Computed values

[TASK] C substituting for Si close to the interface between SiO2 and 4H-SiC(1-100), in 4H-SiC, 2.8 Å from interface 1, site coordinated by 4 C (remark: one site in one model; shallow levels aren't counted): q (stable for all EF in the 4H-SiC gap) = 0.00 e
[r²SCAN] 3C-SiC (F-43m) with N on 3.7% of the Si sites (1.8×10²¹ cm⁻³), periodic array of neutral dopants, at the undoped r2SCAN lattice, site symmetry 3m, no spin-orbit coupling (remark: not checked against measurements; the valence band edge is ill-defined): computed mean energy of the minority-spin in-gap impurity band above the valence band maximum = 0.30 eV, computed bottom of the in-gap minority-spin impurity band, measured from the valence band maximum = -0.30 eV, computed upper limit of the minority-spin band of impurity gap states above the valence-band maximum (VBM) = 0.69 eV, percentage occupancy of the spin-down (minority) impurity band in the gap = 100 %, N character of the minority-spin in-gap impurity band = 20 %, contribution of the atoms neighboring N to the minority-spin in-gap impurity band = 26 %
[HSE] O vacancy near the interface of HfO2/SiO2 on Si(110), within the amorphous HfO2 layer, at a distance of 1.5 Å from its first boundary with SiO2 (interface 2), site with 3 nearest-neighbor Hf (remark: one site in one model; this method missed its lab check): isotropic 177Hf hyperfine splitting constant of the atom bearing the most spin density, in the +1 charge state = 141.8 MHz
[B2GP-PLYP-D3(BJ)//ωB97X-D3(BJ)] gas-phase ion-pair formation e⁻ + In(SiMe3)Cl2 → In(SiMe3)Cl⁺ (rearranged) + Cl⁻ + e⁻ (remark: not checked against measurements): thermochemical threshold Eth(0 K) = 5.27 eV
[HSE06 on r2SCAN geometries] amorphous In-Ga-Zn-O (In:Ga:Zn = 5:1:3), O atom (bonded to 1 Ga and 2 Zn; 3.32 Å from the defect) at interstitial H (charge -1; as a hydroxyl; nearest metals Zn at 2.3 Å, Zn at 2.6 Å, Zn at 2.6 Å, In at 2.7 Å and Ga at 3.0 Å) (remark: such values missed their lab check; a learned potential made the glass; it may ionize in a larger cell; metals trap two of the electrons, and in HSE06 such forms are almost never as stable as charge +1): C_Q (e²qQ/h) of ¹⁷O = -4.56 MHz
[ωB97M-V//ωB97X-D3(BJ)] O atom loss from gaseous MoO2F2 to form MoOF2 (remark: not checked against measurements; unsure, as CCSD(T) disagrees): bond dissociation energy at 0 K = 6.07 eV
[r²SCAN] Heusler Pd2ZrAl (remark: not checked against measurements; the lattice has imaginary phonons at 295 K in one or more functionals): SF, summed over both spins = 27.5 Å⁻², vF (Fermi-surface average) = 4.87 ×10⁵ m/s, DOS at EF = 0.635 states/(eV atom)
[ωB97M-V/SMD//B3LYP-D4] the second intermediate in the aqueous cleavage of the Si-N bond of Si(NHSiH3)(OSiH3)(OH)-NHSiH3 (a cluster model of silicon oxynitride) by HF2⁻, 3 further explicit waters, etchant at 1 mol/L, associative path; at this point: adduct: Si–N(leaving group) Wiberg bond index = 0.77, q_IAO(central Si) = 1.83 e, IAO-derived partial atomic charge on the N being displaced = -1.18 e, Si-F WBO (newly formed bond) = 0.47
[r2SCAN-D4//ωB97X-D3(BJ)] gas-phase dissociative ionization e⁻ + InMe3(NH3) → InMe2(NH3)⁺ + CH3 + 2 e⁻ (remark: not checked against measurements): thermochemical threshold Eth(0 K) = 7.64 eV
[ωB97M-V//ωB97X-D3(BJ)] dissociation of SbO2F⁻ into SbOF and O⁻ in the gas phase (remark: not checked against measurements): dissociation energy at 0 K = 3.95 eV
[r2SCAN+rVV10] amorphous HfO2 (OH density 6.7 nm⁻²) with MoF6 dissociatively chemisorbed as MoF5* and F* (the Mo atom having extracted one surface O in the relaxed product), reaction MoOF5* + H2 → MoHOF4* + HF, A = 1.19 nm² per cell (remark: not checked against measurements; a higher saddle may lie on the way; an unconfirmed saddle; one patch of a glass that a learned potential made; the precursor's own reaction is doubtful): activation barrier relative to the adsorbed state = 1.37 eV, apparent activation energy relative to the separated reactants = 1.29 eV
[harmonic transition-state theory on RPBE//rev-vdW-DF2] SiCl* dissociation to Cl* + Si* over Si-terminated Mo3Si(110): log10 of the forward rate coefficient in s⁻¹ at 200 °C = 8.4, log10 of the forward rate coefficient in s⁻¹ at 300 °C = 9.1, log10 of the forward rate coefficient in s⁻¹ at 400 °C = 9.6, log10 of the reverse rate constant in s⁻¹ at 300 °C, per site at unit coverages = 10.1
[ωB97M-V//ωB97X-D3(BJ)] the reactant complex of the gas-phase ligand exchange Ru(EtCp)(dmpd) + AlH3 → RuH(EtCp) + AlH2(dmpd), singlet; dmpd: 2,4-dimethylpentadienyl (remark: not checked against measurements): relative enthalpy ΔH at 298 K (isolated reactants taken as zero) = -83.5 kJ mol⁻¹
[CCSD(T)//ωB97X-D3(BJ)] electron-induced heterolysis SiOCl(OH) → SiOCl⁺ + OH⁻ in the gas phase (remark: not checked against measurements): thermochemical threshold Eth(0 K) = 12.75 eV
[HSE06 ΔSCF on r2SCAN geometries] amorphous In-Ga-Zn-O (In:Ga:Zn = 3:1:1), In atom (neighbours O at 2.09, 2.15, 2.17, 2.20 and 2.30 Å; nearest metal In at 3.20 Å), melt-quench model no. 3, without defects (remark: not checked against measurements; a learned potential made the glass): core-electron binding energy shift ΔCEBE of In 3d from the In mean in the defect-free film = 0.46 eV
[r2SCAN+rVV10] 3-layer InSe with AbbA BccB CaaC stacking, anions in capital letters, lowest plane first, field D/ε0 applied along the stacking axis, positive bottom to top, atoms not allowed to move, steps give the vacuum over the slab relative to that under it, omitting the drop the field alone would produce (remark: not checked against measurements): potential step ΔV under a vertical field of 2 V/nm = 4323.3 mV
[r²SCAN] an extra Co atom in borosilicate glass with four B to 15 Si, charge +1, mean over cells (remark: the glass is a bond-switching model): Bader charge of Co at the highest-energy point of the migration path = 0.82 e, transition-state total magnetic moment for migration = 2 μ_B, d_min(Co–X), X = any atom, migration saddle point = 2.13 Å, saddle-point strain energy of the amorphous network during migration = 0.65 eV
[r2SCAN-D4//ωB97X-D3(BJ)] gas-phase ion-pair formation e⁻ + Si(NMe2)3(NEtMe) → Si(NMe2)3⁻ + NEtMe⁺ (rearranged) + e⁻ (remark: not checked against measurements): thermochemical threshold Eth(0 K) = 8.29 eV
[HSE06 on r2SCAN geometries] In-Zn-O in the amorphous phase (In:Zn at. ratio 1:3), In atom (neighbours O at 2.11, 2.18, 2.19 and 2.27 Å; nearest metal Zn at 3.01 Å; 2.17 Å from the defect) with the most spin in its sphere at an O vacancy (charge +1; the missing O was bonded to 2 In and 1 Zn; nearest metals Zn at 1.8 Å, In at 2.2 Å, In at 2.3 Å, Zn at 3.2 Å and Zn at 3.3 Å) (remark: a learned potential made the glass; it may ionize in a larger cell; this form is never the stable one in HSE06): site-projected s spin magnetisation (PAW sphere) = 0.136 electrons, p contribution to the atom's net spin in its projector augmented-wave (PAW) sphere = 0.069 electrons, atomic d spin population ρd within the PAW radius = 0.004 electrons
[HSE06 on r2SCAN+rVV10 geometries] layered hexagonal (held flat) GaN with Ca on 16.7% of the cation sites and Ti on 16.7% of the cation sites, stress-free, one quasi-random Ga32Ca8Ti8N48 cell (remark: not checked against measurements): valence-band maximum relative to that of the wurtzite phase, aligned at the anions = 0.24 eV, LUMO level relative to the wurtzite phase's LUMO, aligned at the anions = -0.37 eV
[transition-state theory on HSE06-D3(BJ)//r2SCAN+rVV10] otherwise H-passivated Si(110) surface, reaction Si3H8(g) → Si2H5* + SiH3* (dissociative adsorption) at two bonded surface atoms (bare Si and bare Si), A = 1.25 nm² per surface cell (remark: r2SCAN+rVV10 missed its lab check on barriers; a lower path may exist): log10 r (r in s⁻¹ per free site), from the gas phase at 1 Torr and 400 °C = 2.9, log10 r (r in s⁻¹ per free site), from the gas phase at 1 Torr and 600 °C = 2.4, log10 r (r in s⁻¹ per free site), from the gas phase at 1 Torr and 800 °C = 2.0, log10 r (r in s⁻¹ per free site), from the gas phase at 1 Torr and 1000 °C = 1.9, lg(k/s⁻¹), adsorbed state → TS, at 400 °C = 9.5, lg(k/s⁻¹), adsorbed state → TS, at 600 °C = 10.1
[rev-vdW-DF2] Al(N(CH3)2) adsorbed on Al/Ni-terminated NiAl(110) precovered with 7.5 Cl per nm², in-plane cell area 0.94 nm²: net adsorbate charge (Bader partitioning of the electron density) = 1.49 e, work function change upon adsorption, ΔΦ = -0.16 eV, highest-frequency harmonic mode of the adsorbate = 3025 cm^-1
[HSE06+rVV10 on r2SCAN+rVV10 geometries] one Ni atom on free-standing monolayer 1H-MoSe2 with O in place of one Se of the upper face (remark: the same calculation in r2SCAN+rVV10 missed its lab check): E_ads at the most favorable site, referenced to the isolated atom, positive for binding = 1.97 eV, energy of the most strongly bound site measured from the adatom state on the pristine sheet = 0.01 eV
[LAK on r2SCAN geometries] amorphous In-Ga-Zn oxide (In:Ga:Zn = 3:1:2), nearest metal to an H on metal at an O vacancy holding one H (charge +1) (remark: such values missed their lab check; a learned potential made the glass; some sites include a lasting rearrangement of the glass): absolute ⁶⁷Zn C_Q (mean of 8 sites where that metal is Zn) = 18.1 MHz, 8-site minimum of the magnitude of C_Q = eQV_zz/h for Zn-67 where the atom in question is Zn = 7.5 MHz, max abs(C_Q) of ⁶⁷Zn over 8 sites where the atom is Zn = 34.9 MHz, 1σ spread in the magnitude of C_Q(⁶⁷Zn) across 8 Zn sites = 8.2 MHz
[RPBE//rev-vdW-DF2] elementary step CH2C(O)CHC(CH)O* + O* → CH2C(O)CHC(C)O* + OH* on Ru(0001): E_act vs. separately adsorbed reactants = 1.48 eV
[rev-vdW-DF2] C in place of one Ti atom in the top plane of the Si/Ti-terminated C54-TiSi2(131) surface, a < b < c setting, C relaxes off-site (remark: this method missed its lab check on pure metals; metastable, as the impurity lies lower away from the site): substitution energy of C for Ti (C referenced to gas-phase CH4 minus 2 H2, Ti to solid Ti) = 4.01 eV, energy of segregation from the corresponding site 4.6 Å deep to this site (negative if favorable) = -2.17 eV
[PBEsol on rescaled r2SCAN geometries] Ag (space group Fm-3m), freestanding [100]-oriented nanowire, 0.46 nm in diameter,, 4 atoms per unit cell, T = 300 K, transport along the wire axis (remark: not checked against measurements): conductance in the ballistic limit = 3.00 G₀, Sharvin conductance per unit cross section GSh/A = 1.42 ×10¹⁵ S/m², ballistic conductance per unit area relative to bulk = 1.63, (σ/τ)/(σ/τ)_bulk at equal constant τ = 1.09
[HSE06 ΔSCF on r2SCAN geometries] amorphous InGaZnO4 of low density (5.24 g/cm³), Zn atom (with a share of the trapped electrons; neighbours O at 2.03, 2.13 and 2.15 Å; nearest metal Ga at 2.51 Å; 1.64 Å from the defect) at an O vacancy holding one H (charge -1; as H on metal; the missing O was bonded to 1 Ga and 2 Zn; nearest metals Zn at 1.6 Å, Ga at 1.7 Å, Zn at 2.1 Å, Zn at 2.8 Å and Zn at 3.7 Å) (remark: not checked against measurements; a learned potential made the glass; it may ionize in a larger cell; metals trap two of the electrons, and in HSE06 such forms are almost never as stable as charge +1; without the cell's charged background, about 0.2 eV higher per unit of positive charge): core-electron binding energy shift ΔCEBE of Zn 2p from the Zn mean in the defect-free film = -0.10 eV
[r2SCAN+rVV10] a-Nb2O5, one He atom, site of lowest insertion energy in one supercell, nearest atom of the unperturbed glass 3.05 Å from its center, tightest contact He–O 3.06 Å, thermal motion neglected (remark: a learned potential made the glass): QTAIM charge of He = -0.01 e, maximum atomic displacement of the glass = 0.01 Å, glass-network distortion energy ΔE_dist = 0.00 eV
[LDA] Hf0.5Zr0.5O2:Ba (6.25 cat%) in the monoclinic P21/c phase with compensating V_O on 3.12% of sites, relaxed lattice parameters and positions (zero stress), one Hf15Zr15Ba2O62 SQS, no configurational averaging (remark: not checked against measurements): total energy relative to the ferroelectric orthorhombic phase (Pca21) = -16.2 meV per formula unit
[LC-ωPBE-D3(BJ)/SMD//B3LYP-D4 with no outer waters] [Ga(H2O)6]³⁺(aq) + C3H3N2⁻(aq) ⇌ [Ga(C3H4N2)(OH)(H2O)4]²⁺(aq) + H2O, ligand, in any protonation state: imidazole (remark: the same calculation in ωB97M-V/SMD missed its lab check; the method's mean absolute error on like measurements is 8.8 log units): log K for binding at 25 °C = 29.1
[binary-encounter-Bethe (BEB) theory on Hartree-Fock orbitals with an ωB97M-V threshold] gaseous AlMe(OAc), name: (acetato)(methyl)aluminium (remark: not checked against measurements): 50 eV total electron ionisation (EI) cross-section = 11.6 Å², 70 eV total electron ionisation (EI) cross-section = 12.4 Å², 100 eV total electron ionisation (EI) cross-section = 12.2 Å², 200 eV total electron ionisation (EI) cross-section = 9.85 Å², 500 eV total electron ionisation (EI) cross-section = 5.87 Å², 1000 eV total electron ionisation (EI) cross-section = 3.58 Å²